{"compound": "trigonal HfVAlC", "space_group": "P-3m1", "system": "ordered, space group P-3m1, 25% unlike pairs", "method": "optB88-vdW", "remark": "doubtful: it includes the strain energy of another functional's geometry", "E_form [eV per atom]": -0.61}
{"compound": "Y3ScAu4", "space_group": "Im-3m", "method": "r2SCAN+SOC", "remark": "doubtful: it includes the strain energy of another functional's geometry", "E_form [eV per atom]": -0.92}
{"compound": "cubic SrMnO3", "space_group": "Pm-3m", "method": "r²SCAN", "remark": "not the ground state; doubtful: it includes the strain energy of another functional's geometry", "E_form [eV per atom]": -2.58}
{"compound": "orthorhombic Ti2HfVSi8", "space_group": "C222", "method": "rev-vdW-DF2", "E_form [eV per atom]": -0.50}
{"compound": "rhombohedral SnSi4C5", "space_group": "R3m", "method": "LAK", "remark": "doubtful: it includes the strain energy of another functional's geometry", "E_form [eV per atom]": 0.05}
{"compound": "trigonal Sn2Pb4C3Ge3", "space_group": "P3m1", "method": "LDA", "remark": "doubtful: it includes the strain energy of another functional's geometry", "E_form [eV per atom]": 0.86}
{"compound": "hexagonal PrZn5", "space_group": "P6/mmm", "method": "MACE-MPA-0 (machine-learned potential)", "E_form [eV per atom]": -0.30}
{"compound": "tetragonal CsKAu2", "space_group": "P4/mmm", "method": "r²SCAN", "remark": "doubtful: it includes the strain energy of another functional's geometry", "E_form [eV per atom]": -0.34}
{"compound": "trigonal Mo2S3Te", "space_group": "P3m1", "method": "revPBE", "remark": "doubtful: it includes the strain energy of another functional's geometry", "E_form [eV per atom]": -0.58}
{"compound": "monoclinic Sn4S2SeTe", "space_group": "Pm", "method": "rev-vdW-DF2", "E_form [eV per atom]": -0.46}
{"compound": "monoclinic Mn2PI", "space_group": "Cm", "method": "GGA-PBE", "E_form [eV per atom]": -0.23}
{"compound": "hexagonal WTaS4", "space_group": "P-6m2", "method": "GGA-PBE", "remark": "doubtful: it includes the strain energy of another functional's geometry", "E_form [eV per atom]": -0.97}
{"compound": "orthorhombic HfTi2MoSi4", "space_group": "Pmm2", "method": "MACE-MPA-0 (machine-learned potential)", "E_form [eV per atom]": -0.43}
{"compound": "tetragonal NaBiTi2O6", "space_group": "I-42m", "method": "LDA", "remark": "doubtful: it includes the strain energy of another functional's geometry", "E_form [eV per atom]": -2.71}
{"compound": "tetragonal CaSc2Sn2", "space_group": "P4mm", "method": "GGA-PBE", "E_form [eV per atom]": -0.27}
{"compound": "monoclinic Pb2ZrRuO6", "space_group": "C2/m", "method": "SevenNet-0 (machine-learned potential)", "E_form [eV per atom]": -1.71}
{"compound": "tetragonal Sn5STe4", "space_group": "I4/mmm", "method": "r²SCAN", "remark": "doubtful: it includes the strain energy of another functional's geometry", "E_form [eV per atom]": -0.26}
{"compound": "ZrSnSe4", "space_group": "P-3m1", "method": "PET-MAD-S 1.6 (machine-learned potential)", "remark": "doubtful: it includes the strain energy of another functional's geometry", "E_form [eV per atom]": -0.99}
{"compound": "trigonal InBSb2", "space_group": "P3m1", "method": "PET-OMAD-S (machine-learned potential)", "E_form [eV per atom]": 0.42}
{"compound": "tetragonal BaMnAu2", "space_group": "P4/mmm", "method": "GGA-PBEsol", "E_form [eV per atom]": -0.14}
{"compound": "trigonal Ga3AlN3P", "space_group": "P3m1", "method": "GGA-PBE", "remark": "doubtful: it includes the strain energy of another functional's geometry", "E_form [eV per atom]": -0.32}
{"compound": "trigonal V4In2BO", "space_group": "P-3m1", "method": "r²SCAN", "E_form [eV per atom]": -0.58}
{"compound": "orthorhombic IrAl3", "space_group": "Pmm2", "method": "BLYP", "E_form [eV per atom]": -0.48}
{"compound": "trigonal Al4SbAs3", "space_group": "P3m1", "method": "PET-OMat-S (machine-learned potential)", "E_form [eV per atom]": -0.37}
{"compound": "Pt2Pb7Sn", "space_group": "Cm", "method": "GGA-PBE", "remark": "doubtful: it includes the strain energy of another functional's geometry", "E_form [eV per atom]": -0.13}
{"compound": "trigonal Ru6CN2", "space_group": "P312", "method": "GGA-PBEsol", "E_form [eV per atom]": 0.30}
{"compound": "hexagonal KHgAs", "space_group": "P6_3mc", "method": "TPSS", "remark": "doubtful: it includes the strain energy of another functional's geometry", "E_form [eV per atom]": -0.28}
{"compound": "WMoS4", "space_group": "P-6m2", "method": "PET-MAD-S 1.6 (machine-learned potential)", "remark": "doubtful: it includes the strain energy of another functional's geometry", "E_form [eV per atom]": -0.96}
{"compound": "trigonal Ga3N2Sb", "space_group": "P3m1", "method": "GGA-PBEsol", "E_form [eV per atom]": -0.26}
{"compound": "Al3PAsSb", "space_group": "Imm2", "method": "r²SCAN", "E_form [eV per atom]": -0.50}
{"compound": "orthorhombic SrFe2ZrO6", "space_group": "Imm2", "method": "GGA-PBEsol", "E_form [eV per atom]": -2.25}
{"compound": "monoclinic HfTiB2", "space_group": "P2_1/m", "method": "GGA-PBE", "E_form [eV per atom]": -0.74}